Simulation summary

| Compound | Symmetry | Case | Method | Result |
|---|---|---|---|---|
| Nb₂Sb₁₂Te₂₁ | R-3 | far pair | PBEsol+DMFT | maximum PM-phase persistent d-shell moment 1.765 μB; largest instantaneous d-shell moment m_inst 2.349 μB |
| A15 Cr₃Ge | - | Cd on the Cr site, 1 in 24 | PBEsol+DMFT | maximum PM-phase persistent d-shell moment 0.513 μB; largest instantaneous d-shell moment m_inst 2.052 μB |
| Hf₃TiBi₂P₂ (hafnium titanium bismuth phosphide) | P3m1 | O on the P site (next to 3 Hf and 3 Ti), 12.5% O | PBEsol+DMFT | maximum PM-phase persistent d-shell moment 0.143 μB; largest instantaneous d-shell moment m_inst 1.662 μB |
| MnCo₅Zn₂ intermetallic | I4/mmm | (100)-oriented surface, 4.0 Å film | PBEsol+DMFT | maximum PM-phase persistent d-shell moment 3.892 μB; largest instantaneous d-shell moment m_inst 3.979 μB |
| CuNi5Te8 | I-4m2 | - | PBEsol+DMFT | maximum PM-phase persistent d-shell moment 0.109 μB; largest instantaneous d-shell moment m_inst 1.016 μB |
| PtCuAl intermetallic | - | (110) film, about 8 Å thick, with Co for the outermost Cu | PBEsol+DMFT | maximum PM-phase persistent d-shell moment 1.557 μB; largest instantaneous d-shell moment m_inst 1.807 μB; quasiparticle mass renormalization 2.703 |
| LaMnRuC₂ (lanthanum manganese ruthenium carbide) | I-4m2 | neutral Ru vacancy, 25-atom cell | PBEsol+DMFT | maximum PM-phase persistent d-shell moment 1.245 μB; largest instantaneous d-shell moment m_inst 2.291 μB |
| Y8Co3CuS4 | Cm | - | PBEsol+DMFT | maximum PM-phase persistent d-shell moment 0.259 μB; largest instantaneous d-shell moment m_inst 1.476 μB; quasiparticle mass renormalization 1.219 |
| Sc2FeS4 | I41/amd | neutral Cu interstitial, 28-atom cell | PBEsol+DMFT | maximum PM-phase persistent d-shell moment 3.373 μB; largest instantaneous d-shell moment m_inst 3.447 μB |
| Hf₆TiN₇ (hafnium titanium nitride) | R-3m | Se on the N site (site 1 of 4), 14.3% Se | PBEsol+DMFT | maximum PM-phase persistent d-shell moment 0.186 μB; largest instantaneous d-shell moment m_inst 1.506 μB |
| Co₂Pt₃Cu₇ intermetallic | Cmmm | - | PBEsol+DMFT | maximum PM-phase persistent d-shell moment 1.575 μB; largest instantaneous d-shell moment m_inst 1.855 μB; quasiparticle mass renormalization 4.399 |
| LiTl₂FeF₆ (lithium thallium iron fluoride) | Fm-3m | neutral Tl vacancy, 40-atom cell | PBEsol+DMFT | maximum PM-phase persistent d-shell moment 4.814 μB; largest instantaneous d-shell moment m_inst 4.831 μB |
| TiMnS₄ (titanium manganese sulfide) | P2/m | - | PBEsol+DMFT | maximum PM-phase persistent d-shell moment 2.930 μB; largest instantaneous d-shell moment m_inst 3.198 μB |
| Ni₈SnAs₂ (nickel tin arsenide) | P-1 | - | PBEsol+DMFT | maximum PM-phase persistent d-shell moment 0.118 μB; largest instantaneous d-shell moment m_inst 0.987 μB; quasiparticle mass renormalization 1.475 |
| ScMnRh2 | P4/mmm | - | PBEsol+DMFT | maximum PM-phase persistent d-shell moment 3.942 μB; largest instantaneous d-shell moment m_inst 4.048 μB |
| Ti₃FeIr₂ intermetallic | P4/mmm | - | PBEsol+DMFT | maximum PM-phase persistent d-shell moment 0.295 μB; largest instantaneous d-shell moment m_inst 1.714 μB; quasiparticle mass renormalization 1.194 |
| Ti₄TaNb₃Ru₈ intermetallic | R-3m | W on the Ti site (site 1 of 2), 25% W | PBEsol+DMFT | maximum PM-phase persistent d-shell moment 0.084 μB; largest instantaneous d-shell moment m_inst 1.720 μB |
| FeRhCu₂ intermetallic | I-4m2 | - | PBEsol+DMFT | maximum PM-phase persistent d-shell moment 2.539 μB; largest instantaneous d-shell moment m_inst 2.757 μB |
| 2H-WTe₂ | - | Ru on the W site, 25% Ru | PBEsol+DMFT | maximum PM-phase persistent d-shell moment 0.257 μB; largest instantaneous d-shell moment m_inst 1.447 μB |
| β-Co (111) surface | - | 6.0 Å film | PBEsol+DMFT | maximum PM-phase persistent d-shell moment 0.926 μB; largest instantaneous d-shell moment m_inst 1.672 μB; quasiparticle mass renormalization 2.476 |
| WMo₂VS₈ (tungsten molybdenum vanadium sulfide) | P3m1 | - | PBEsol+DMFT | maximum PM-phase persistent d-shell moment 0.487 μB; largest instantaneous d-shell moment m_inst 1.822 μB |
| VPd₉Sn₂ intermetallic | P4/mmm | Si on the Sn site, 1 in 4 | PBEsol+DMFT | maximum PM-phase persistent d-shell moment 1.703 μB; largest instantaneous d-shell moment m_inst 2.414 μB |
| Co₃N (cobalt nitride) | P6₃22 | C on the N site, 1 in 6 | PBEsol+DMFT | maximum PM-phase persistent d-shell moment 0.505 μB; largest instantaneous d-shell moment m_inst 1.552 μB |
| L12 TiPt3 | Pm-3m | Zr substituting for Pt, 8.33% Zr | PBEsol+DMFT | maximum PM-phase persistent d-shell moment 0.196 μB; largest instantaneous d-shell moment m_inst 1.584 μB |